r2SCAN+rVV10 gives the reaction O-SiH(NMe2)2* + NH2 → O-SiH(NMe2)(NMeCH2)* + NH3 (hydrogen abstraction by a radical; following O-H* + SiH(NMe2)3 → O-SiH(NMe2)2* + HNMe2; the grafted Si is bonded to one O of the surface) on α-cristobalite SiO2(101) with 4.9 single silanols per nm² (1.63 nm² cell) (remark: not checked against measurements) a reaction energy (from the separated reactants to the separated products) of -0.69 eV, a reaction energy (from the separated reactants to the adsorbed products, before desorption) of -0.86 eV and a desorption energy of the gaseous product of 0.17 eV.

optB88-vdW//rev-vdW-DF2 predicts that the surface reaction CH3C(N)NC(CH2)O(ads) + O(ads) → CH3C(N)NC(CH)O(ads) + OH(ads) on Cu(111) (remark: not checked against measurements) has a reaction energy (each species adsorbed separately) of 0.31 eV.

optB88-vdW//rev-vdW-DF2 gives SiI_ads + H_ads → HI_ads + Si_ads on silicon-terminated PtSi(011) (lattice constants b < a < c) (remark: not checked against measurements) a reaction energy (each species adsorbed separately) of 1.73 eV.

HSE06-D3(BJ)//r2SCAN+rVV10 gives the reaction N-H* + MoOF4 → N-MoOF3* + HF on β-Si3N4(0001) with 6.0 OH and 6.0 NH per nm² (1.50 nm² cell) (remark: not checked against measurements; other bonds change too; the slab has a lower form) a reaction energy (from the separated reactants to the separated products) of 0.04 eV.

r2SCAN+rVV10//rev-vdW-DF2 predicts that N(CH3)3(a) → CH3N(CH2)CH3(a) + H(a) on the Pt(111) facet (remark: not checked against measurements) has a reaction energy (each species adsorbed separately) of -0.31 eV.

optB88-vdW//rev-vdW-DF2 predicts that the reaction Ru(CH3)Cp(CO)2* + O* → Ru(CH3)(CO)2* + cyclo[CH(O)CHCHCHCH]* on Ru(0001) (remark: this method puts whole depositions too far uphill) has a reaction energy (each species adsorbed separately) of 0.57 eV.

optB88-vdW//rev-vdW-DF2 predicts that SiH2F* → SiHF* + H* on the Si-terminated tetragonal WSi2(112) surface (remark: not checked against measurements; the surface itself rearranges) has a reaction energy (each species adsorbed separately) of -0.31 eV.

r2SCAN+rVV10 gives the reaction OH* + AcOH → OAc* + H2O (AcOH = acetic acid) on a-HfO2 slab with 6.7 surface OH per nm² (1.19 nm² periodic slab model) (remark: not checked against measurements; one patch of a glass that a learned potential made) a reaction energy (from the separated reactants to the adsorbed products) of -1.20 eV, a reaction energy (from the separated reactants to the separated products) of -0.66 eV and a desorption energy of the gaseous product of 0.53 eV.

r2SCAN+rVV10 gives the reaction SiH2(g) → SiH2* (addition to dangling bonds; the Si atom bridges the two sites) at the two atoms of one dimer (bare Ge and bare Ge) on Si(001)-(2×1):Cl surface, apart from the reacting sites (2.36 nm² simulation cell) (remark: not checked against measurements; a structure isn't fully relaxed) a reaction energy (from the separated reactants to the product) of -3.56 eV.

optB88-vdW//rev-vdW-DF2 gives the reaction Ru(Me-amd)2(CO)2* + H* → Ru(Me-amd)(CO)2* + HMe-amd* on Al-terminated RuAl(100) (HMe-amd: N,N'-dimethylacetamidine, Me-amd: N,N'-dimethylacetamidinate) (remark: this method puts whole depositions too far uphill) a reaction energy (each species adsorbed separately) of -2.75 eV.

r2SCAN+rVV10//rev-vdW-DF2 gives the reaction Mo((CH3)3CN)2(CH3NCH2)(N(CH3)2)* → Mo((CH3)3CN)2(N(CH3)2)* + CH3NCH2* on Mo(110) (remark: this method puts whole depositions too far uphill) a reaction energy (each species adsorbed separately) of -1.10 eV.

RPBE//rev-vdW-DF2 predicts that SiH2I* → SiHI* + H* on the Si-terminated tetragonal MoSi2(112) surface (remark: not checked against measurements) has a reaction energy (each species adsorbed separately) of -0.27 eV.

HSE06-D3(BJ)//r2SCAN+rVV10 predicts that the reaction Si-H* + TiBr4 → Si-TiBr3* + HBr on silicon (100) surface, 2×1 dimer reconstruction, with one hydrogen atom on each dimer atom (1.18 nm² periodic slab model) (remark: not checked against measurements) has a reaction energy (from the separated reactants to the adsorbed products) of 0.47 eV, a reaction energy (from the separated reactants to the separated products) of 0.74 eV and a desorption energy of the gaseous product of 0.27 eV.

RPBE//r2SCAN+rVV10 predicts that the reaction SiMe3* → SiMe2* + Me* (further dissociation; following SiMe3(NMe2) → SiMe3* + NMe2*; the grafted Si is bonded to three W of the surface) on bare W(110) facet (1.13 nm² simulation cell) (remark: not checked against measurements) has a reaction energy of 0.12 eV and a reaction energy (to the product, at the best site found) of -0.23 eV.

HSE06-D3(BJ)//r2SCAN+rVV10 predicts that the reaction O-H* + TiCl4 → O-TiCl3* + HCl on Cu2O(100) with 5.6×10¹⁴ cm⁻² bridging OH (copper native oxide model) (1.43 nm² periodic slab model) (remark: not checked against measurements; other bonds change too) has a reaction energy (from the separated reactants to the adsorbed products) of -1.70 eV, a reaction energy (from the separated reactants to the separated products) of -1.07 eV and a desorption energy of the gaseous product of 0.63 eV.

r2SCAN+rVV10//rev-vdW-DF2 predicts that the dissociation of adsorbed SiHOCH(CH3)2 into adsorbed SiOCH(CH3)2 and adsorbed H on the Si-terminated (021) surface of C49-TiSi2 (indexed with a < c < b) (remark: not checked against measurements; the surface itself rearranges) has a reaction energy (each species adsorbed separately) of -0.72 eV.